Q: What does r²SCAN+rVV10 give for Sr₄ScAlO₆Cl₂(001) surface (Pmma, #51)?
A: The semilocal ionization energy is 6.06 eV and the semilocal EA is 1.68 eV.

Task: estimate the DFT (r2SCAN) result for the niobium vanadium germanide Nb₄VGe₃ (I4/mcm, #140).
Answer: net spin moment 0.0 μB per atom

Task: estimate the hybrid DFT (HSE06) result for the barium bismuth oxide Ba₃BiO₅ (P-1, #2).
Answer: computed band-gap energy 1.5 eV

Task: estimate the hybrid DFT (HSE06) result for Pr₂Ti₃O₈Cl₂ (Pbcn, #60) (remark: 4f levels left out).
Answer: computed band-gap energy 4.7 eV

Task: estimate the HSEsol result for the barium indium phosphide Ba₃In₂P₄ (C2/c, #15).
Answer: computed band-gap energy 1.8 eV

Q: What does DFT (r2SCAN) give for Ba₂Sr₄Y₃W₆N₁₈ (I4/mmm, #139)?
A: The atomic volume is 14 Å³/atom.

Task: estimate the BEEF-vdW result for the Na-Pd compound NaPd₇ (P6₃/mmc, #194).
Answer: computed band-gap energy 0.0 eV

Task: estimate the DFT (r2SCAN) result for the Ta-Nb-Au-In compound Ta₂Nb₄AuIn (Pmma, #51).
Answer: atomic volume 18 Å³/atom

Q: What does r²SCAN+rVV10 give for Re₄Te₅S₃ (R3m, #160)?
A: The atomic volume is 22 Å³/atom.

Q: What does HSEsol give for GeSiO₄ (C2/c, #15)?
A: The atomic volume is 12 Å³/atom.

Task: estimate the the study of adsorption in HSE06 (starting from r²SCAN+rVV10's structures) result for LiSc₂PSe₂(01-12) surface (P-3m1, #164) (slab: large).
Answer: HSE06 adsorption energy of CO -0.49 eV

Q: What does DFT (r2SCAN) give for Cd₅SeS₄ (I4/m, #87)?
A: The atomic volume is 21 Å³/atom.